We ran DD-PBE0 on HSE06 geometries on a vacancy of O next to a vacancy of O in θ-Al2O3 (C2/m) (charge +1, spin 1/2, on the O site with 3 Al at a mean 1.83 Å and the O site with 3 Al at a mean 1.79 Å, about C1 symmetry, nucleus: Al with 5 O at 1.84 to 1.98 Å, 3.32 Å from the atom with the most spin) (remark: this charge is never the stable one) and found that its ²⁷Al CQ is 8.65 MHz and its site spin magnetisation (Voronoi-cell integration) is 0.137 electrons. When the reaction H2 → H* + H* (dissociative adsorption) on clean r-TiO2(110) (1.15 nm² slab cell) is calculated with r2SCAN+rVV10 (remark: sensitive to the slab's thickness), the transition-state Bader charge of the reacting Ti atom is 2.31 e and the transition-state Bader charge of the reacting O atom is -1.13 e. When the recoil ejection of GeCl from the surface of Cl/Si0.5Ge0.5(100)-(2×1) at a coverage of 1 Cl per dimer atom (single trajectory, recoil energy 7.903 eV, whole GeCl group kicked along the outward surface normal, 3 Ge–Si bonds to the surface, group's Ge atom 2.09 Å below the topmost atom, 1.22 nm² cell, 0 K) is calculated with r2SCAN molecular dynamics, the outward z-displacement of GeCl at time 14.89 fs is 0.55 Å, the outward z-displacement of GeCl at time 30.23 fs is 1.05 Å, the outward z-displacement of GeCl at time 47.64 fs is 1.52 Å, the outward z-displacement of GeCl at time 72.06 fs is 2.06 Å, the outward z-displacement of GeCl at time 95.91 fs is 2.51 Å and the outward z-displacement of GeCl at time 127.71 fs is 3.03 Å. We ran DD-PBE0 on HSE06 geometries on a defect pair of oxygen-site carbon and hafnium-site silicon (C_{O}–Si_{Hf}) in monoclinic HfO2 (charge -1, spin 1/2, on the O site with 4 Hf at a mean 2.20 Å, about C1 symmetry, nucleus: O with 3 Hf at 2.03 to 2.14 Å, 3.06 Å from the atom with the most spin) (remark: this charge is never the stable one) and found that its ¹⁷O hyperfine coupling (Axx + Ayy + Azz)/3 is -8.31 MHz, its anisotropic ¹⁷O hyperfine coupling constant b (A∥ = a + 2b) is -3.73 MHz, its ¹⁷O quadrupole coupling constant is -0.81 MHz and its site spin magnetisation (Voronoi-cell integration) is 0.028 electrons. When carbon in an interstitial position (C_{i}) in cubic In2O3 (+4 charge state, excluding phonon scattering by free carriers) is calculated with r2SCAN + T-matrix and Boltzmann transport (remark: this method missed its lab check on dopants that give free carriers; the defect's scattering is probably a little low), the threshold defect concentration (10% decrease in lattice thermal conductivity κ_lat, 300 K) is 1.4e+19 cm⁻³ and the threshold defect concentration (50% decrease in lattice thermal conductivity κ_lat, 300 K) is 2.5e+20 cm⁻³. When the dissociation of adsorbed PH2 into adsorbed PH and H on the Co/Si-terminated CoSi2(110) surface is calculated with RPBE//rev-vdW-DF2 (remark: not checked against measurements), the reaction energy relative to isolated adsorbed species, without coadsorbate interactions is 0.08 eV. We ran DFT (PBEsol) on Ce-doped polar orthorhombic Hf0.5Zr0.5O2 (Pca2₁) with Ce on 6.25% of cation sites (epitaxial constraint: polar phase (001), biaxial strain +3%, orientation of lowest energy for this phase, 1 SQS, Hf15Zr15Ce2O64) (remark: not checked against measurements) and found that its pseudocubic lattice parameter, shortest axis is 4.967 Å, its intermediate pseudocubic lattice parameter is 5.213 Å and its length of the longest pseudocubic cell edge is 5.418 Å. We ran optB88-vdW//rev-vdW-DF2 on the *N2H4 + *I → *NH2NH + *HI step over N-terminated ε-phase TaN(10-11) (remark: the same calculation in rev-vdW-DF2 missed its lab check) and found that its energy barrier measured from the isolated adsorbed reactants is 1.60 eV. We ran rev-vdW-DF2 with spin-orbit coupling on AbbA BaaB AbbA BaaB-stacked 4-layer GaSe (stacking listed bottom to top, anions in uppercase) (remark: not checked against measurements) and found that its vacuum-aligned VBM (upper-side vacuum as zero, at 0.11 of the Γ-to-K path) is -5.429 eV, its layer-resolved VBM weight (layer 1, numbered bottom to top) is 15 %, its layer-resolved VBM weight (layer 2, numbered bottom to top) is 35 %, its layer-resolved VBM weight (layer 3, numbered bottom to top) is 35 %, its layer-resolved VBM weight (layer 4, numbered bottom to top) is 15 % and its energy of the conduction band bottom at the zone centre with the top-side vacuum level set to zero is -4.397 eV. We ran TASK on interstitial H near the orthorhombic HfO2(100)/amorphous SiO2 interface (4.0 Å on the HfO2 (orthorhombic) side of interface 2, bonded to 1 oxygen at charge +1 but to 3 hafnium at charge -2) (remark: one site in one model; the H stays a proton, with its electrons on the stack's own atoms; its depth differs with its charge; the same calculation in HSE06 missed its lab check) and found that its effective Hubbard correlation energy U of the defect at charge -1 is 4.24 eV. When the aqueous cleavage of the Si-O bond of Si(CH2OH)(OH)2-OSiH3 (a cluster model of a low-k film or a silane's monolayer) by HF2⁻ (3 further explicit waters, etchant at 1 mol/L, associative path) is calculated with PBE0-D3(BJ)/SMD//B3LYP-D4 (remark: this method missed its lab check; the change with temperature is unreliable), the log10 of the per-bond transition state theory rate in s⁻¹ at 80 °C in 1 M etchant is 4.5. We ran HSE06 on r2SCAN geometries on an O atom (bonded to 2 In and 1 Ga; 3.78 Å from the defect) at interstitial H (charge -1; as a hydroxyl; nearest metals Ga at 2.3 Å, Ga at 2.6 Å, In at 2.6 Å, Ga at 2.6 Å and In at 2.7 Å) in amorphous In-Ga oxide (In:Ga = 1:1) (remark: such values missed their lab check; a learned potential made the glass; metals trap two of the electrons, and in HSE06 such forms are almost never as stable as charge +1; includes a lasting rearrangement of the glass) and found that its C_Q(¹⁷O) is 5.33 MHz. When HBr adsorption on AlN(10-10) bearing Al–NH2 and N–H terminations, one per top atom (molecularly adsorbed at 1.08 per nm²) is calculated with ωB97M-V//r2SCAN+rVV10 (remark: not checked against measurements; at best metastable, as a reacted form is lower in r2SCAN+rVV10), the E_slab+ads − E_slab − E_ads,free is -0.23 eV. When F-doped amorphous Ga-Zn-O (one F_O, Ga:Zn = 5:1) (3-fold O site, pre-defect bonds to Ga of 1.85/1.85/1.89 Å) is calculated with HISS (remark: a learned potential made the glass; not checked against measurements; one site in one model; it settled at another place or with other bonds), the Fermi level, counted upwards from the conduction band minimum, at which the ion takes two electrons and parts into a neutral O vacancy and a distant ion (charge +1) is -0.44 eV. When a defect pair of scandium-site magnesium and oxygen-site nitrogen (Mg_{Sc}–N_{O}) in cubic Sc2O3 (Ia-3) (charge +3, C1 symmetry, atom: the defect's N, with 2 O and 3 Sc as neighbours) is calculated with r2SCAN meta-GGA, the single-atom spring constant k_max along the stiffest direction with all other atoms clamped is 43.0 eV/Å², the middle eigenvalue of the on-site force-constant matrix with all other atoms held fixed is 26.7 eV/Å² and the minimum principal value of the onsite force-constant tensor Φii (all other atoms clamped) is 2.97 eV/Å². We ran r2SCAN meta-GGA on InGaZnO4 (R3m) with P on 11.1% of the Ga sites (1.4×10²¹ cm⁻³) (crystal with Ga and Zn in separate layers, periodic array of neutral dopants, at the undoped r2SCAN lattice, site symmetry m) (remark: not checked against measurements; the cell's shape limits the site symmetry; another form is close in energy, and other methods may prefer it) and found that its average first-shell distance around phosphorus is 1.678 Å, its length of the shortest bond to phosphorus is 1.610 Å, its longest bond length around P is 1.823 Å, its deviation of the phosphorus position from the ideal site is 0.04 Å and its average bond length of the replaced host atom before doping is 1.932 Å. We ran r2SCAN on HSE06 geometries on zirconium-site rhodium (Rh_{Zr}) in m-ZrO2 (charge +2, spin 3/2, about C1 symmetry, nucleus: O with 1 Rh at 2.13 Å and 3 Zr at 2.20 to 2.50 Å, 2.13 Å from the atom with the most spin) (remark: a lower, rearranged state exists) and found that its ¹⁷O quadrupole coupling constant is -4.34 MHz and its site spin magnetisation (Voronoi-cell integration) is 0.055 electrons. We ran DFT (PBEsol) on the band of the scissor of CH2 bonded to C and O (2 modes per cell) at the reacting site after the step O-HfCl3* + glycol → O-HfCl2(OCH2CH2OH)* + HCl (earlier: HfCl4 binds at O-H and loses Cl as HCl) on α-cristobalite SiO2(101) with 4.9 single silanols per nm² (1.6 nm² cell) (remark: not checked against measurements; another conformer than in r2SCAN+rVV10; the product may have lower forms; rough, from few k-points) and found that its IR band intensity per simulation cell (sum over both field directions parallel to the surface) is 4.6 km/mol. We ran LAK on r2SCAN geometries on a Ga atom (bonded to 4 O; 2.36 Å from the defect) at interstitial H (charge -1; as a hydroxyl; nearest metals Ga at 2.4 Å, Ga at 2.6 Å, Ga at 2.7 Å, Ga at 2.7 Å and Ga at 2.8 Å) in non-crystalline In-Ga oxide of metal composition In:Ga = 1:5 (remark: such values missed their lab check; a learned potential made the glass; metals trap two of the electrons, and in HSE06 such forms are almost never as stable as charge +1) and found that its ⁷¹Ga quadrupolar coupling constant C_Q is -14.6 MHz. We ran r2SCAN meta-GGA on a periodically ordered alloy containing 1 W_Ti per 8 Ti lattice sites in TiN (Fm-3m) (neutral Ti7WN8 cell of symmetry Fm-3m, in tension along [100], other stresses relaxed) and found that its lateral strain ε_lat normal to the plane containing the load axis and [010] at 1% longitudinal tensile strain is -0.2 %, its lateral strain ε_lat normal to the plane containing the load axis and [010] at 2.5% longitudinal tensile strain is -0.4 %, its lateral strain ε_lat normal to the plane containing the load axis and [010] at 5% longitudinal tensile strain is -0.8 %, its lateral strain ε_lat normal to the plane containing the load axis and [010] at 7.5% longitudinal tensile strain is -1.1 %, its lateral strain ε_lat normal to the plane containing the load axis and [010] at 10% longitudinal tensile strain is -1.5 % and its lateral strain ε_lat normal to the plane containing the load axis and [010] at 12.5% longitudinal tensile strain is -1.8 %. We ran r2SCAN meta-GGA on nickel-site germanium (Ge_{Ni}) in NiSi2 (Fm-3m) (element-rich limits at μi = μi(pure element) or where a vacancy formation energy reaches zero, other compounds neglected) (remark: not checked against measurements) and found that its Ge impurity formation energy in the Ni-rich limit, referenced to bulk Ge is 3.64 eV and its Ge impurity formation energy in the Si-rich limit, referenced to bulk Ge is 3.30 eV. When H3PO4-promoted Si–N hydrolysis of the silicon nitride model cluster Si(NH2)3-NHSiH3 in water (3 added explicit waters, c(etchant) = 1 mol/L, along the associative path) is calculated with r2SCAN-D4/SMD//B3LYP-D4 (remark: this method missed its lab check; probably overstates the barrier, as another protonated group would leave first; a lower path may exist; ωB97M-V's Si-N barriers are far below those from measured etch rates), the maximum Gibbs energy rise from the reactants or any minimum to a later transition state at 25 °C is 36.0 kJ mol⁻¹ and the log10 of the per-bond transition state theory rate in s⁻¹ at 25 °C in 1 M etchant is 6.5. When bromine in an interstitial position (Br_{i}) in W (Pm-3n) (most favorable position, Br 5-fold coordinated by W) is calculated with r2SCAN meta-GGA (remark: rough, from a coarse k-mesh), the relaxation volume is 22.1 Å^3. When a Ga atom (bonded to 6 O; 3.76 Å from the defect) at an O vacancy (charge +2; the missing O was bonded to 2 Ga and 2 Zn; nearest metals Ga at 2.2 Å, Zn at 2.4 Å, Ga at 2.4 Å, Zn at 2.7 Å and Zn at 2.8 Å) in non-crystalline Ga-Zn oxide of metal composition Ga:Zn = 2:1 is calculated with r2SCAN meta-GGA (remark: not checked against measurements; a learned potential made the glass; without the cell's charged background, about 0.2 eV higher per unit of positive charge; with the core hole its sign may differ), the initial-state contribution to the Ga 1s binding energy shift from the average over Ga atoms in the defect-free film is -0.40 eV and the initial-state Ga 1s core-level binding energy shift relative to the same atom in the defect-free structure is 0.05 eV.